| formula | case | method | remark | result |
|---|---|---|---|---|
| hcp Ru (101̄1)[12̄10] symmetric tilt grain boundary containing Pd | one solute atom per 0.66 nm² | RPBE | only its sign in r2SCAN was checked against measurements | Δ(2γ_int) per solute atom in the Rice-Wang model, solute at its most stable site on either fracture surface (negative = embrittling) -0.97 eV |
| interstitial C at the coincidence interface of tetragonal MoSi2(110) with N-terminated WC-type TaN(0001) | one solute atom per 0.71 nm², matched at 4:9 surface cells, rotated by 0.1°, TaN strained by 2.8% and 2.5% | GGA-PBEsol | the same calculation in r2SCAN missed its lab check; an idealized interface, with no sites tried inside the TaN; the fracture surfaces are metastable | free-surface minus interface segregation energy per solute atom (Rice-Wang, negative = embrittling), with the solute on the TaN fracture surface 0.78 eV |
| Pt at the Σ3 symmetric tilt boundary with (112) boundary plane and [11̄0] tilt axis in fcc Cu | one solute atom per 0.63 nm² | r²SCAN | only its sign was checked against measurements | Rice-Wang change in work of separation per solute atom, solute left in its as-cleaved position (negative if embrittling) 0.08 eV; segregation-induced change in ideal work of fracture per unit area, solute staying at its as-cleaved site 0.02 J/m² |
| P substituting for Ru at the RuAl(110)/N-terminated TiN(111) coincidence interface | one solute atom per 1.64 nm², matched at 13:21 surface cells, rotated by 11.3°, TiN strained by 1.7% and -1.2% | GGA-PBEsol | the same calculation in r2SCAN missed its lab check; an idealized interface, with no sites tried inside the TiN | free-surface minus interface segregation energy per solute atom (Rice-Wang, negative = embrittling), with the solute on the TiN fracture surface -1.43 eV |